Computed values

triclinic In6P3As2Sb (P1, #1) / HSE06 / computed widest gap near the Fermi level: 0.665 eV / computed gap between filled and empty levels: 0.665 eV
calcium titanate-type MgAl2O4, Pt incorporated on the Mg sublattice (Pt_Mg), substituted fraction x = 1/6 / optB88-vdW / computed widest gap near the Fermi level: 1.966 eV / computed gap between filled and empty levels: 1.966 eV
cubic Co4B6O13 (I-43m, #217) / B3LYP (remark: not the ground state) / computed widest gap near the Fermi level: 4.429 eV / computed gap between filled and empty levels: 4.429 eV / largest spin moment on one atom: 2.594 μB
tetragonal BeHg3S4 (I-42m, #121), Cd incorporated on the Hg sublattice (Cd_Hg) (site 1 of 2), substituted fraction x = 1/24 / M06 / computed widest gap near the Fermi level: 2.314 eV / computed gap between filled and empty levels: 2.314 eV